* amorphous Al2O3 with 7.2 OH groups/nm², N atom (bonded to 2 C and Zr; one of 3 alike) of intact adsorbed Zr(NMe2)4, areal coverage of 0.45 per square nanometer: PBEsol ΔSCF on r²SCAN+rVV10 geometries (remark: not checked against measurements; one small patch, and a learned potential made the glass; the surface is metastable, as it has a lower form; at best metastable, as a reacted form is lower) binding-energy shift of the N 1s photoelectron peak relative to the N site bonded to 2 C and Zr in the gas-phase TDMAZ precursor 0.07 eV